First-principles data

crystal & symmetry & theory & optical reflectivity R at 450 nm [%] & optical reflectivity R at 550 nm [%] & optical reflectivity R at 633 nm [%] & optical reflectivity R at 650 nm [%] \\
\hline
Sc6RuIn5 & Cmmm & DFT-r2SCAN & 51 & 50 & 53 & 54 \\
GaSnGe$_2$ & I$\bar{4}$2d & DFT-r2SCAN & 31 & 28 & 29 & 29 \\
WFe$_4$Pd & F$\bar{4}$3m & DFT-r2SCAN & 54 & 57 & 61 & 61 \\
Ba$_2$In$_2$Bi$_2$P & C2/m & r2SCAN+rVV10 & 49 & 46 & 52 & 53 \\
Cu$_3$SnO$_4$ & I$\bar{4}$2m & r2SCAN+U & 12 & 12 & 12 & 13 \\
Y$_3$PdPt$_2$InSn$_2$ & Amm2 & DFT-r2SCAN & 47 & 49 & 53 & 54 \\
CuSb & Cmcm & DFT-r2SCAN & 54 & 63 & 65 & 65 \\
BaAg$_2$Au & R3m & DFT-r2SCAN & 45 & 56 & 59 & 60 \\
Mg$_2$NiAu & P4/mmm & DFT-r2SCAN & 69 & 64 & 67 & 67 \\
K3Zn4F12 & Im-3m & DFT-r2SCAN & 1 & 0.0 & 1 & 0.0 \\
Li$_2$Sn & Cmcm & DFT-r2SCAN & 56 & 60 & 56 & 55 \\
CaRu$_2$PN & Cmcm & DFT-r2SCAN & 53 & 52 & 52 & 52 \\